First-principles data

Calculations on the reaction O(g) → O(surface) on initially bare Al(100), after adsorbing 0.8 O per nm² (1.27 nm² cell) with r2SCAN+rVV10 (remark: this method missed its lab check; a rebuilt layer, which a real surface needn't reach) yield a mean reaction energy (from zero up to this coverage) of -6.91 eV.
Calculations on an adlayer of iPr-amd on Si-terminated CoSi2(111) (1.49 nm² cell, iPr-amd: N,N'-diisopropylacetamidinate) with rev-vdW-DF2 (remark: not checked against measurements) yield a mean formation energy per adsorbate (0.7 per nm², against CH4(g), NH3(g) and H2(g)) of 5.25 eV, a mean formation energy per adsorbate (1.3 per nm², against CH4(g), NH3(g) and H2(g)) of 5.33 eV, a mean formation energy per adsorbate (2.0 per nm², against CH4(g), NH3(g) and H2(g)) of 5.77 eV and a mean formation energy per adsorbate (2.7 per nm², against CH4(g), NH3(g) and H2(g)) of 6.41 eV.
With r2SCAN, we obtain for an O atom (neighbours Ga at 1.86 Å (which has 4 O), Ga at 1.91 Å (4 O), Zn at 2.05 Å (4 O), Zn at 2.05 Å (4 O); 3.43 Å from the defect) at an O vacancy (charge +2; the missing O was bonded to 1 Ga and 2 Zn; nearest metals Zn at 2.5 Å, Zn at 2.5 Å, Ga at 2.9 Å, Ga at 3.1 Å and Ga at 3.4 Å) in amorphous Ga-Zn oxide (Ga:Zn = 1:2) (remark: not checked against measurements; a learned potential made the glass; includes a lasting rearrangement of the glass; without the cell's charged background, about 0.2 eV higher per unit of positive charge; with the core hole its sign may differ) an initial-state O 1s binding-energy shift (relative to its element's mean in the defect-free film) of 0.53 eV and an initial-state O 1s binding-energy shift (relative to the same atom without the defect) of 0.58 eV.
With rev-vdW-DF2, we obtain for the surface reaction MoO2Br2(ads) + SiI3(ads) → MoO2Br(ads) + SiBrI3(ads) on Si-terminated Mo3Si(110) (remark: this method puts whole depositions too far uphill) a reaction energy (each species adsorbed separately) of 0.43 eV.
Calculations on one Sb atom replacing one Si atom 1.5 Å under the Si-terminated (011) face of IrSi (axis convention b < a < c) with rev-vdW-DF2 (remark: metastable, as the impurity lies lower away from the site) yield a height of Sb above the clean surface's top atoms of -1.55 Å, a displacement of Sb from the lattice site of 0.25 Å, a distance from Sb to the nearest Ir of 2.58 Å, a distance from Sb to the nearest Si of 2.77 Å, a Bader charge of Sb of 0.77 e and a largest displacement of a host atom of 0.41 Å.
Calculations on the reaction O-H* + O-SiH2(NEt2)* → (O)2SiH2* + HNEt2 (later ligand exchange; following O-H* + SiH2(NEt2)2 → O-SiH2(NEt2)* + HNEt2; the grafted Si is bonded to one O of the surface) on OH-terminated amorphous SiO2 (4.1 OH/nm²) (surface cell area 1.45 nm²) with ωB97M-V//r2SCAN+rVV10 (remark: not checked against measurements; one patch of a glass that a learned potential made) yield a reaction energy (to the separated products, at the best site found) of 0.18 eV.
With a collision-limit estimate on r2SCAN-D4//PBE0-D3(BJ), we obtain for the gas-phase reaction Zr(NMe2)3(Me-amd) → Zr(NMe2)3 + Me-amd (Me-amd: N,N'-dimethylacetamidinato) (remark: not checked against measurements) a log10 of an upper bound on the high-pressure rate constant in s⁻¹ (200 °C) of -26.0, a log10 of an upper bound on the high-pressure rate constant in s⁻¹ (300 °C) of -18.0 and a log10 of an upper bound on the high-pressure rate constant in s⁻¹ (400 °C) of -12.4.
Calculations on aqueous [Zr(C3H2O4)(OH)3(H2O)]⁻ (distorted octahedral, singlet, ligand bound by 2 carboxyl O; ligand, in any protonation state: malonate) with ωB97M-V/SMD//B3LYP-D4 with no outer waters yield an intrinsic atomic orbital charge on Zr of 1.70 e, an intrinsic atomic orbital charge on the malonate ligand of -1.40 e, a mean intrinsic atomic orbital charge per hydroxide ligand of -0.48 e, an intrinsic atomic orbital charge on the water ligand of 0.15 e and an intrinsic atomic orbital charge on the most positive H of 0.433 e.
Calculations on a Si dangling bond (backed by two Si and one Ge) with added F near the interface of HfO2/SiO2 on Si0.5Ge0.5(001) strained to Si (0.6 Å from interface 1 into the Si0.5Ge0.5, whose upper (001) face abuts SiO2) with HSE06 (remark: one site in one model; the site was built around H, so may be tight; a lower structure may be missing; not checked against measurements) yield a binding energy (positive if bound) relative to a free F atom (charge 0 before and after) of 5.68 eV, a binding energy (positive if bound) relative to a free F atom (Fermi level at the VBM of Si0.5Ge0.5) of 5.68 eV, a binding energy (positive if bound) relative to a free F atom (Fermi level at mid-gap of Si0.5Ge0.5) of 5.61 eV and a binding energy (positive if bound) relative to a free F atom (Fermi level at the CBM of Si0.5Ge0.5) of 5.24 eV.
With B2GP-PLYP-D3(BJ)//ωB97X-D3(BJ), we obtain for the gas-phase dissociation HfCp(OMe) → HfCp + OCH3 (remark: not checked against measurements; spin-contaminated) a bond dissociation energy at 0 K of 5.38 eV.
Calculations on the reaction Ru(tmm)(CO)2* + H2 → Ru(tmm)(CO)2(H2) (which leaves the surface) on amorphous Si3N4 with 4.3 NH2 and 4.3 NH per nm², carrying the product of Ru(tmm)(CO)3 → Ru(tmm)(CO)2* + CO (A = 1.16 nm², P = 10 Pa) with transition-state theory on ωB97M-V//r2SCAN+rVV10 (remark: not checked against measurements; its edge-sharing tetrahedra may be unusually reactive; one patch of a glass that a learned potential made; the slab has a lower form) yield a Arrhenius activation energy of desorption of the gaseous product (250 °C) of 0.63 eV and a log10 of the rate constant of desorption of the gaseous product in s⁻¹ (250 °C) of 11.8.
With optB88-vdW//rev-vdW-DF2, we obtain for the reaction Si(CH3)3(OC(CF3)(CHC(CF3)(O)))* → Si(CH3)2(OC(CF3)(CHC(CF3)(O)))* + CH3* on Ru(0001) (remark: the same calculation in rev-vdW-DF2 missed its lab check) an activation barrier from the adsorbed reactant of 0.93 eV and an energy of the transition state relative to the gas-phase reactant of -1.90 eV.